Calculated properties

With r2SCAN meta-GGA, we obtain for a nearest-neighbor O_i–Zr_La pair in hexagonal La2O3 (space group No. 164) (charge +1, at a 6-fold site of O, C1 symmetry, local vibrational mode: the only one found about its light atoms, mainly a stretch of O-O) a fractional contribution of the defect's oxygen atom to the kinetic energy of the mode of 0.52, a normalised kinetic energy distribution (KED) weight in the mode for a neighbouring O atom 1.46 Å away from the defect's O of 0.48 and an inclination to the c axis of the motion of the oxygen atom in the defect of 54 deg.
Calculations on a Na_i center in InAlP2 (space group No. 115) with r2SCAN with HSE06 band edges (remark: a lower state may be missing) yield a maximum stable charge state of 1 e and a minimum stable charge q_min of 0.00 e.